| Compound | Symmetry | Case | Theory | Remark | Isotropic hyperfine coupling constant of ¹⁸¹Ta [MHz] |
|---|---|---|---|---|---|
| HfO4Zr | Pc | nitrogen-tantalum pair (N_{O}–Ta_{Hf}), polar orthorhombic phase, Hf and Zr in alternate (001) planes, charge -1, spin 1/2, on the O site with 2 Hf and 2 Zr at a mean 2.19 Å, about C1 symmetry, nucleus: Ta with 1 N at 2.03 Å and 6 O at 2.06 to 2.35 Å, part of the defect and with the most spin | PBEsol on HSE06 geometries | transition-metal guests' couplings missed their lab check; much of the isotropic part may be the PAW potential's error; the PAW potential made test molecules' isotropic parts too large; the orbital term is left out, and may be large; the isotropic part lacks core polarization | -193 |